rev-vdW-DF2 run on monoclinic STeW (C2/m, No. 12) (remark: doubtful) finished: conduction-band effective mass = 0.48 m₀
SCAN run on trigonal AlGa9In2N12 (P31m, No. 157) finished: conduction-band effective mass = 0.16 m₀